Computed values

Q: What does PBE0-D3(BJ) give for the gas-phase reaction BaH2 → BaH + H?
A: The R(Ba-H_LG) in the reactant, LG = leaving group is 2.258 Å, the total bond order to the leaving ligand (Wiberg-Mayer analysis) is 0.53, the relaxed force constant of the breaking bond is 75 N/m, the q_Bader(leaving ligand) in the reactant is -0.72 e and the vertical electronic dissociation energy (unrelaxed fragments) is 235 kJ mol⁻¹.